{"formula": "amorphous InGaZnO4", "case": "O atom (bonded to 2 In and 1 Ga; 3.72 Å from the defect) at an O vacancy holding one H (charge +1; as H on metal; the missing O was bonded to 2 In, 1 Ga and 1 Zn; nearest metals In at 2.0 Å, Zn at 2.1 Å, Ga at 2.2 Å, In at 2.8 Å and Zn at 3.2 Å)", "xc": "LAK on r²SCAN geometries", "remark": "such values missed their lab check; a learned potential made the glass", "quadrupole coupling C_Q of ¹⁷O [MHz]": 4.96}
{"formula": "gas-phase dissociative ionization e⁻ + Nb(O)Me2 → NbMe2 + O⁺ + 2 e⁻", "xc": "ωB97M-V//ωB97X-D3(BJ)", "remark": "not checked against measurements", "thermochemical threshold energy at 0 K [eV]": 21.45}